First-principles data

aqueous-phase scission of the silicon–oxygen bond in Si(OSiH$_{3}$)$_{2}$F-OSiH$_{3}$ (a molecular model for SiO$_{2}$) by HCl, 3 further explicit waters, etchant at 1 mol/L, its parts already together, associative path | ωB97M-V/C-PCM//B3LYP-D4 (remark: this method missed its lab check) | Gibbs energy of activation at 25 °C taken as the largest increase from the reactants or any preceding minimum 92.2 kJ/mol | log10 of the per-bond transition state theory rate in s⁻¹ at 25 °C with 1 M preformed etchant complex -3.4
Si–Si bond cleavage in the silicon cluster model Si(SiH$_{3}$)F$_{2}$-SiH$_{3}$ by HF and H$_{3}$O⁺ in aqueous solution, 3 further explicit waters, etchant at 1 mol/L, its parts already together, an alternative to the lowest path found, direct path with no adduct | LC-ωPBE-D3(BJ)/SMD//B3LYP-D4 (remark: this method missed its lab check) | Gibbs energy of activation at 25 °C taken as the largest increase from the reactants or any preceding minimum 136.9 kJ/mol
the aqueous cleavage of the Si-O bond of Si(OH)2F-OSiH3 (a cluster model of SiO2) by HCl, 3 further explicit waters, etchant at 1 mol/L, its parts already together, direct path with no adduct | PBE0-D3(BJ)/SMD//B3LYP-D4 (remark: this method missed its lab check) | Gibbs energy of activation at 25 °C taken as the largest increase from the reactants or any preceding minimum 91.3 kJ/mol | log10 of the per-bond transition state theory rate in s⁻¹ at 25 °C with 1 M preformed etchant complex -3.2
OH⁻ attack on GeH$_{3}$-H in water leading to Ge–H cleavage, 3 further explicit waters, etchant at 1 mol/L, associative path | ωB97M-V/SMD//B3LYP-D4 (remark: this method missed its lab check; rough, as its top isn't a saddle; ωB97M-V's barriers for Ge and SiGe are far above those from measured etch rates) | Gibbs energy of activation at 25 °C taken as the largest increase from the reactants or any preceding minimum 117.3 kJ/mol | decadic logarithm of the Eyring–Polanyi rate per bond in s⁻¹ at 25 °C with etchant at 1 mol dm⁻³ -7.8 | log k$_{2}$ (Eyring, per bond, k$_{2}$ in M⁻¹ s⁻¹, 25 °C, infinite dilution) -7.8